Simulation summary

- the reaction RuCl2(CO)3* + B* → RuCl(CO)3* + BCl* on Ru(0001) precovered with 23.9 B per nm², 1.59 nm² cell: r²SCAN+rVV10//rev-vdW-DF2 (remark: the same calculation in rev-vdW-DF2 missed its lab check on clean surfaces' barriers; an adsorbed state may be short-lived; the barrier may be too high, as the path starts above the reactants' lowest state; the surface itself rearranges; the layer rearranges into a higher form than its reference, and a lower one may exist; the search may have missed a lower arrangement of the layer) activation barrier from the separately adsorbed reactants 2.13 eV
- nitrogen vacancy with an added oxygen atom near the interface of Si3N4 deposited on the polar faces of Al0.25Ga0.75N, 1.4 Å from interface 1 on the Al0.25Ga0.75N side, metal-face Al0.25Ga0.75N(0001) in contact with Si3N4: HISS (remark: one site in one model; not checked against measurements) binding energy (positive if bound) relative to a free O atom (charge +1 before and after) 8.06 eV, binding energy (positive if bound) relative to a free O atom (charge -1 before and after) 6.92 eV, binding energy (positive if bound) relative to a free O atom (Fermi level at the VBM of Al0.25Ga0.75N) 5.89 eV, binding energy (positive if bound) relative to a free O atom (Fermi level at mid-gap of Al0.25Ga0.75N) 8.06 eV, binding energy (positive if bound) relative to a free O atom (Fermi level at the CBM of Al0.25Ga0.75N) 6.92 eV
- diamond-cubic germanium (Fd-3m), arsenic-phosphorus pair (As_Ge–P_Ge), total magnetic moment 0 μB for q = +2 and 1 μB for q = +1: HISS + one-dimensional multiphonon theory with HSE06 coupling (remark: the pair isn't bound at some charges; from an extrapolated curve; other routes probably dominate; such values missed their lab check badly, and real capture can be far faster) direct multiphonon capture cross-section at 300 K (electron capture at charge +2) 1.9e-15 cm²
- free-standing BiOCl monolayer with P at the O site: rev-vdW-DF2 (remark: such values missed their lab check) transition level above valence band (+1/-1) 1.79 eV, transition level below conduction band (+1/-1) 0.96 eV, transition level relative to the vacuum level (+1/-1) -5.87 eV
- interstitial Ni in amorphous Ga2O3, q = +2, mean over supercells: r2SCAN meta-GGA (remark: a learned potential made the glass) Bader charge of Ni (at the transition state of migration) 1.22 e, net spin moment (at the transition state of migration) 2 μB, distance from Ni to its nearest atom (at the transition state of migration) 1.92 Å, strain energy of the glass (at the transition state of migration) 3.27 eV
- molybdenum mononitride (Pnma), tin diffusion via vacancies, substituting for Mo, with an Mo vacancy partner, cell setting b < c < a: PBEsol on r²SCAN geometries (remark: the same calculation in r2SCAN missed its lab check; the perfect host can distort, which makes this less sure; a structure wasn't relaxed in its final electronic state) activation energy of diffusion at a fixed vacancy concentration 2.21 eV
- m-hafnium(IV) oxide, scandium-hydrogen pair (Sc_Hf–H_i), charge +1, spin 1/2, about C1 symmetry, nucleus: Hf with 7 O at 2.05 to 2.21 Å, 2.19 Å from the atom with the most spin: DD-PBE0 on HSE06 geometries net spin on the atom (in its Voronoi cell) -0.011 electrons
- amorphous phase of In-Ga-Zn-O with 3:2:1 cation stoichiometry, O atom (bonded to 3 In and 1 Ga; 3.14 Å from the defect) at interstitial H (charge +1; as a hydroxyl; nearest metals Zn at 2.3 Å, In at 2.4 Å, In at 2.6 Å, In at 2.7 Å and In at 3.5 Å): r2SCAN meta-GGA (remark: such values missed their lab check; a learned potential made the glass) quadrupole coupling C_Q of ¹⁷O -2.90 MHz, field-gradient asymmetry η 0.32
- bare Rh(111) surface, ordered monolayer of the carboxylic acid C13H10O2 (R-COOH → RCOO* + ½ H2, R = biphenyl-4-yl), areal density 4.02 nm⁻², 2-molecule supercell: BEEF-vdW on rev-vdW-DF2 geometries (remark: this kind of calculation missed its lab check; such changes were mostly too negative) change in work function on coating -1.57 eV
- displacement of 2 H2O from aqueous [Pt(C2O4)(H2O)2] by C2O4²⁻ to form [Pt(C2O4)2]²⁻, ligand, in any protonation state: oxalate: r²SCAN-D4/SMD//B3LYP-D4 with no outer waters (remark: the same calculation in ωB97M-V/SMD missed its lab check; the method's mean absolute error on like measurements is 10.1 log units) log10 of the binding constant at 25 °C 20.0
- clean Re(0001), reaction SiH2Cl2 → SiH2Cl* + Cl* (dissociative adsorption), slab model with a 1.05 nm² lateral cell: r²SCAN+rVV10 Si-Cl distance at the transition state (a bond that the reaction breaks) 2.81 Å, lower bound on the transition state's imaginary frequency 190 cm-1
- elementary step *N2H4 → 2 *NH2 on Mo(110) in the presence of 7.1 preadsorbed CO species per nm², slab area 1.12 × 10⁻¹⁴ cm² per cell: rev-vdW-DF2 (remark: this method missed its lab check on clean surfaces' barriers) activation barrier from the adsorbed reactant 0.66 eV, reverse activation barrier from the separately adsorbed products 2.73 eV, energy of the transition state less that on the clean surface, both relative to the gas -0.18 eV
- gaseous Sb(OMe)3, name: trimethoxoantimony: G0W0@ωB97X-D3(BJ)//ωB97X-D3(BJ) (remark: not checked against measurements) binding energy of occupied level 2 (counted from the highest, with levels of like energy grouped) 10.3 eV, binding energy of occupied level 3 (counted from the highest, with levels of like energy grouped) 10.6 eV, binding energy of occupied level 4 (counted from the highest, with levels of like energy grouped) 10.9 eV, binding energy of occupied level 5 (counted from the highest, with levels of like energy grouped) 11.2 eV, binding energy of occupied level 6 (counted from the highest, with levels of like energy grouped) 11.7 eV, binding energy of occupied level 7 (counted from the highest, with levels of like energy grouped) 12.8 eV
- rutile tin(IV) oxide (P42/mnm), calcium replacing tin, ground-state configuration in each charge state: HSE06 hybrid DFT (remark: not checked against measurements) relaxation volume (charge 0) 12.9 Å³
- reaction Ta(NH3)Cp2* → TaCp2* + NH3* on N-terminated ε-TaN(10-11): RPBE//rev-vdW-DF2 (remark: this method puts whole depositions too far uphill) reaction energy (each species adsorbed separately) -1.83 eV
- amorphous In-Ga-O with In:Ga = 1:1, Ga atom (neighbours O at 1.87, 1.88, 1.88, 1.93 and 2.11 Å; nearest metal Ga at 3.12 Å; 5.09 Å from the defect) at an O vacancy with one H 3.4 Å away (charge 0; as H on metal; the missing O was bonded to 3 In and 1 Ga; the metals nearest to the vacant site are In at 1.6 Å, Ga at 2.2 Å, In at 2.3 Å, In at 3.3 Å and Ga at 3.6 Å): r2SCAN meta-GGA (remark: a learned potential made the glass; this form is never the stable one in HSE06) net s spin on the atom (in its PAW sphere) 0.001 electrons, net p spin on the atom (in its PAW sphere) 0.002 electrons, net d spin on the atom (in its PAW sphere) 0.001 electrons
- deprotonation of [Cr(C2HO4)(H2O)4]²⁺ in water to give [Cr(C2O4)(H2O)4]⁺ and H⁺, ligand, in any protonation state: oxalate: r²SCAN-D4/SMD//B3LYP-D4 with no outer waters and a literature proton hydration energy (remark: the same calculation in ωB97M-V/SMD missed its lab check; the method's mean absolute error on like measurements is 4.0 log units) pKa at 25 °C -9.9
- Si3H8* + Br* → SiH3SiH2SiH2* + HBr* step on the (110) facet of tetragonal-phase MoSi2 with Mo/Si termination: harmonic transition-state theory on r²SCAN+rVV10//rev-vdW-DF2 (remark: the same calculation in rev-vdW-DF2 missed its lab check on barriers; an adsorbate has partly split) log10 of the forward rate constant in s⁻¹ (200 °C, per site at unit coverages) 0.1, log10 of the forward rate constant in s⁻¹ (300 °C, per site at unit coverages) 2.4, log10 of the forward rate constant in s⁻¹ (400 °C, per site at unit coverages) 4.0
- an O vacancy in amorphous In-Ga oxide (In:Ga = 1:5), mean over 10 sites with 1 In + 2 Ga around the O site: HSE06 hybrid DFT (remark: a learned potential made the glass; not checked against measurements; the RPA puts such levels lower in energy) transition level below conduction band (+2/0) 0.39 eV, transition level below conduction band (+2/0, after any downhill hop at each charge) 0.05 eV
- aqueous conversion of [TiO(C2H4NO2)2(OH)]⁻ (distorted octahedral, singlet, ligand bound by 2 amine N and 2 carboxyl O) to [Ti(C2H4NO2)2(OH)3]⁻ (octahedral, singlet, ligand bound by 2 amine N and 1 carboxyl O), balanced by liquid water; ligand, in any protonation state: glycinate: ωB97M-V/SMD//B3LYP-D4 with no outer waters (remark: not checked against measurements) standard Gibbs energy change at 25 °C 25.0 kJ/mol
- amorphous Ga-Zn oxide (Ga:Zn = 5:1), Ga atom (bonded to 4 O and 1 H; to 4 O without the defect; 1.71 Å from the defect) at interstitial H (charge -1; as H on metal; nearest metals Ga at 1.6 Å, Ga at 1.7 Å, Ga at 2.8 Å, Ga at 3.0 Å and Ga at 3.1 Å): r2SCAN meta-GGA (remark: such values missed their lab check; a learned potential made the glass; usually not the lowest form at this charge) quadrupole coupling C_Q of ⁷¹Ga 17.6 MHz, field-gradient asymmetry η 0.75
- yttrium-doped wurtzite AlN (33.3% of cation sites), (0001)-oriented film at -1% biaxial strain, single Al32Y16N48 special quasirandom structure, lowest unconstrained polarization-switching path found for 48 formula units: DFT-LDA (remark: not checked against measurements) switching barrier 30.5 meV per formula unit
- parallel bilayer of CdI2-type ZnCl2 with its upper layer shifted 5/12 of the cell's long diagonal from AbC CaB stacking, in-plane positions lettered from the bottom up, anions as capitals, AbC AbC corresponds to 1/3: r²SCAN+rVV10 (remark: not checked against measurements) energy relative to AbC AbC stacking 5.46 meV per unit cell, interlayer spacing between the facing atomic planes 3.154 Å
- otherwise H-covered Ge(001)-2×1, reaction SiHCl3(g) → SiHCl2* + Cl* (dissociative adsorption; SiHCl2 goes to the Ge atom and Cl to the Sn atom) at neighbouring atoms of two dimers in one row (bare Ge and bare Sn), 2.56 nm² cell: r²SCAN+rVV10 (remark: this method missed its lab check on barriers) activation barrier (from the adsorbed state) 0.43 eV, transition-state energy (relative to the separated reactants) -0.07 eV, reverse barrier 1.59 eV, overall barrier (largest rise from any state to a later one) 0.43 eV
- GeSe2 with an amorphous structure, reaction Ge-Se + H2S → Ge-SH + H-Se of one molecule with one Ge-Se bond, one representative site, d(Ge–Se) = 2.39 Å, ∠Ge–Se–Ge = 80°, attacked Ge bound to 4 Se, leaving Se to 2 Ge: r²SCAN+rVV10 (remark: this method missed its lab check on reaction energies; a learned potential made the glass) free energy of reaction (each gas at 1 bar, 25 °C) 0.91 eV, free energy of reaction (each gas at 1 bar, 400 °C) 1.49 eV, free energy of reaction (each gas at 1 bar, 900 °C) 2.22 eV
- Si-O bond scission in Si(CH3)(OH)2-OSi(OH)3 (low-k SiCOH cluster model) by aqueous HF2⁻ in the presence of NH4⁺, 3 additional explicit water molecules, 1 M preassociated etchant, associative pathway: PBE0-D3(BJ)/SMD//B3LYP-D4 (remark: this method missed its lab check) Gibbs energy of the third intermediate relative to the separated reactants (adduct, 25 °C) 48.8 kJ/mol, Gibbs energy of the product complex relative to the separated reactants (25 °C) 4.1 kJ/mol
- amorphous phase of In-Ga-Zn-O with 1:4:1 cation stoichiometry, O atom (bonded to 2 In and 1 Ga; 2.92 Å from the defect) at an O vacancy holding one H (charge -1; as H on metal; the missing O was bonded to 3 Ga; nearest metals Ga at 1.5 Å, Ga at 2.1 Å, Ga at 2.4 Å, Ga at 3.7 Å and Ga at 3.8 Å): r2SCAN meta-GGA (remark: not checked against measurements; a learned potential made the glass; metals trap two of the electrons, and in HSE06 such forms are almost never as stable as charge +1; without the cell's charged background, about 0.2 eV higher per unit of positive charge; with the core hole its sign may differ) initial-state O 1s binding-energy shift (relative to its element's mean in the defect-free film) -0.35 eV, initial-state O 1s binding-energy shift (relative to the same atom without the defect) -0.18 eV
- clean Cu(100) surface, Cl atom (in Cl4W; bonded to W, and to Cu of the surface; one of 4 alike) of the adsorbed product of the step WCl5 → WCl4* + Cl*, adsorbate coverage of 0.99 per nm²: r²SCAN on r²SCAN+rVV10 geometries (remark: may be in another magnetic state; the product may have lower forms) Bader charge of Cl (ground state) -0.56 e, Bader charge of Cl (with the core hole, counting its charge) -0.03 e, adsorbate's gain of Bader electrons with the core hole (which overstates the charge transfer) 0.78
- hafnium zirconate (P21), tantalum replacing zirconium, ordered alloy: DD-RSH-CAM (remark: spin-orbit coupling matters here, and is left out; less sure for a partly filled d or f shell; this method missed its lab check) transition level above valence band (-1/-3) 5.94 eV, transition level below conduction band (-1/-3) 0.78 eV
- gas-phase dissociative electron attachment e⁻ + Co(MeCp)(chd) → Co(chd) + MeCp⁻, chd: 1,3-cyclohexadiene: B2GP-PLYP-D3(BJ)//ωB97X-D3(BJ) (remark: not checked against measurements; the double hybrid and the other functionals disagree; a ground state's spin is unsure; spin-contaminated) thermochemical threshold energy at 0 K 4.29 eV
- metallic silver (Fm-3m), free-standing (111) slab, 1.19 nm thick,, thickness: 5 atomic layers, adsorbate: N (ordered, top side only), coverage: 6.9 atoms/nm²: r2SCAN meta-GGA (remark: magnetic here, unlike the bulk, perhaps spuriously; the adsorbed layer is unstable against desorbing as molecules) height of N above the film's highest atom 1.02 Å, shortest distance from adsorbed N to Ag 2.03 Å
- 2H-aluminium nitride, lithium-titanium pair (Li_Al–Ti_Al), charge +1, spin 1, about C1 symmetry, nucleus: Li with 4 N at 1.91 to 2.28 Å, part of the defect, 2.16 Å from the atom with the most spin: DD-PBE0 on HSE06 geometries (remark: the ground state is unsure) isotropic ⁷Li hyperfine coupling a -3.23 MHz, axial ⁷Li hyperfine coupling b (A∥ = a + 2b) -1.66 MHz, quadrupole coupling eQVzz/h of ⁷Li 0.36 MHz, net spin on the atom (in its Voronoi cell) 0.073 electrons